crystal  case  theory  remark  quadrupole coupling C_Q of ¹⁷O [MHz]
a-InGaZnO4  O atom (bonded to 1 In, 2 Ga and 1 Zn; 3.13 Å from the defect) at an O vacancy (charge 0; the missing O was bonded to 3 In and 1 Ga; nearest metals In at 1.8 Å, In at 2.0 Å, In at 2.2 Å, Ga at 2.4 Å and Ga at 3.3 Å)  LAK on r²SCAN geometries  such values missed their lab check; a learned potential made the glass  2.19